{"formula": "tetragonal ordered Zr0.75Ti0.25O2", "sg": "I-42m", "xc": "r²SCAN", "mixing enthalpy with respect to P42/nmc ZrO2 and P42/nmc TiO2 [meV/atom]": -28.44}
{"formula": "tetragonal ordered Zr0.25Ti0.75O2", "sg": "I-42m", "xc": "rigid-ion Morse (force field)", "remark": "doubtful: the cell and its end members may not have kept one structure", "mixing enthalpy with respect to P42/nmc ZrO2 and P42/nmc TiO2 [meV/atom]": 71.84}
{"formula": "ZrTiO4", "sg": "I41/a", "xc": "PET-OMAD-S (machine-learned potential)", "remark": "doubtful: the cell and its end members may not have kept one structure", "mixing enthalpy with respect to P42/nmc ZrO2 and P42/nmc TiO2 [meV/atom]": -53.80}